formula, space group, method, remark, result
magnesium zinc oxide (Mg3ZnO4), I4/mmm, hybrid DFT (HSE06), or more, minimum vertical separation between the two lowest conduction bands near the CBM (HSE06) 3 eV
CrVO4-type InPO4, Cmcm, hybrid DFT (HSE06), or more, minimum vertical separation between the two lowest conduction bands near the CBM (HSE06) 3 eV
magnesium tin oxide (MgSnO3), Ibca, hybrid DFT (HSE06), or more, minimum vertical separation between the two lowest conduction bands near the CBM (HSE06) 3 eV
h-MgO, -, hybrid DFT (HSE06), or more, "minimum vertical separation between the two lowest conduction bands near the CBM (HSE06) 3 eV; smallest vertical energy difference, up to 5 eV, between the electron band and the next band near the conduction band edge in HSE06 5.00 eV"